Computed values

cubic InPd2Tm (Fm-3m); DFT-r2SCAN; phonon energy ħω below which 50% of the resistivity ρ(77 K) arises 6.9 meV
tetragonal Ca2Ba2P2Se (I4/mmm); r²SCAN + spin-orbit coupling (remark: The undoped crystal's own electrons and holes change the coefficient by 10 μV/K or more up to 10¹⁸ per cm³ at 600 K and up to 10¹⁹ at 900 K, and the second set's often at heavier doping and lower temperature too. Those values, of which some even have their sign reversed, hang on the gap, and on giving electrons and holes the same relaxation time. r2SCAN usually makes a gap too narrow. HSE06 gives these bands a gap of 1.00 eV); intrinsic Seebeck coefficient at 600 K -182 μV K⁻¹; intrinsic Seebeck coefficient at 900 K -167 μV K⁻¹
tetragonal Cu2LiSbS4 (I-42m); DFT-r2SCAN; largest phonon frequency in the Brillouin zone 395 cm^-1; highest longitudinal-optic mode frequency at the Brillouin zone centre 392 cm^-1; mean vibrational frequency 208 cm^-1; first-moment Debye temperature 399 K; largest phonon band gap 24 cm^-1; ZPVE 38.7 meV/atom
Zr2Ag (I4/mmm); DFT-r2SCAN; resistivity ρa at T = 300 K 29 micro-ohm cm; ρ (I ∥ c) at 300 K 23 micro-ohm cm